Formula; Symmetry; Case; Theory; Remark; Result
dinickel boride; I4/mcm; Rh incorporated on the Ni sublattice, sublattice concentration 1/16; r²SCAN; -; density of states within about 0.4 eV of the Fermi level 0.635 states/eV per atom
BaSrIn₂Al₂Te₈; P422; -; GGA-PBEsol; -; volume 34.9 Å³ per atom
Hf₂VS₄Te₂; -; neutral vanadium-on-Te antisite in a sheet, 27-atom supercell; vdW-DF2; doubtful; work function 4.96 eV
Ta₃W₄Mo₂; P3̄m1; -; EAM (force field); -; bulk modulus 257 GPa
Y₂PtAs₂; P6₃mc; -; GGA-PBEsol; -; calculated band gap 0.00 eV
GaAlS₃; -; neutral vacant S site (next to 3 Al and 1 Ga) in a sheet, 20-atom supercell; HSE12s; -; "calculated widest gap near the Fermi level 2.963 eV; calculated gap between filled and empty levels 2.963 eV"
InPb2I5; Fmmm; neutral I vacancy (14-fold site), 32-atom cell; DFT-LDA; -; "calculated widest gap near the Fermi level 1.689 eV; calculated gap between filled and empty levels 0.000 eV"
Sc₃Cu₃Se₄S₂; Cm; -; r²SCAN; -; "hole mass (harmonic mean over directions) 0.449 m_e; shear modulus (Hill average) 34.76 GPa; Young's modulus (Hill average) 91.12 GPa; energy of mixing from ScCuSe2 and ScCuS2 in the P3m1 structure 3.355 meV/atom; Poisson's ratio (Hill average) 0.311; longitudinal speed of sound in a polycrystal 5.086 km/s"
InGa₃Al₃Sb₇; Imm2; neutral Al-on-Ga antisite (site 3 of 3), 28-atom supercell, referenced to the pure elements; GGA-PBEsol; -; defect formation energy -0.01 eV
LaAuPH; P3m1; -; GGA-PBEsol; doubtful: the gap is so narrow that the bands may be inverted; hole mass (harmonic mean over directions) 0.112 m_e
Pd₅Au₂Zn₂(100) surface; C2/m; slab thickness = 11.2 Å; optB86b-vdW; -; work function 4.99 eV
Ni8Sb; I4/mmm; (100) surface, 11.3 Å film; HSE; doubtful: it includes the strain energy of another functional's geometry; surface energy 1.51 J/m²